Simulation summary

According to PBEsol, Ca2SbPO6 (space group Cmcm, #63) has an electron effective mass of 0.88 m_e.
At the PBEsol level, brannerite-type ZnV2O6 (space group C2/m) (+1.5% biaxial strain in the (010) plane) shows a hole mass (harmonic mean over directions) of 1.286 m_e, an energy relative to the unstrained cell of 1.146 meV/atom and a mean in-plane stress, positive in tension of 1.288 GPa.
According to HSE06+D3, C4H9NO4Se (space group Pc, #7) (at 2 gigapascals) has a calculated smallest direct gap of 5.196 eV.
According to r2SCAN, ZrNb3Co (space group R3m) has a density of 8.368 g/cm³, a mean distance to the nearest neighbour of 2.673 Å, a lattice constant a of 4.654 Å, a lattice constant c of 13.61 Å and a mean distance from the Co site to its 8 nearest neighbours of 2.776 Å.
According to r2SCAN, Sr3NiN2O (space group P4/mmm, #123) (remark: not the ground state) has a density of 4.827 g/cm³, a mean distance to the nearest neighbour of 2.215 Å, a lattice constant a of 3.779 Å, a lattice constant c of 8.807 Å and a mean distance from the Sr site to its first shell of neighbours of 2.654 Å.
According to HSE06, Ag2GeS2Te (space group Imm2) (+4.5% shear strain between [001] and [100]) has a calculated smallest direct gap of 1.071 eV, an energy relative to the unstrained cell of 3.168 meV/atom and a shear stress of 0.865 GPa.
At the AK13 level, CsKInBi (space group R3m, #160) (at 0.5 gigapascals) shows a hole mass (harmonic mean over directions) of 1.111 m_e.
According to r2SCAN, KZnInCl6 (space group P312, #149) has a lowest optical phonon at the zone centre (negative if imaginary) of 64.94 cm⁻¹.
According to HSE06, Zr3Co3Zn2Hg (space group Amm2, #38) (-1.5% (001) biaxial strain) has a calculated band gap of 0.00 eV.
According to HSE06, PtCu2Al4 (space group C2/m, #12) has a formation energy of -0.36 eV/atom.
According to OFR2, HfTaV2C4 (space group C2/m, #12) has a calculated band gap of 0.00 eV.
According to HSE06, PbNiC2O6 (space group R-3m) (at 7.5 GPa) has a volume of 10.8 Å³/atom.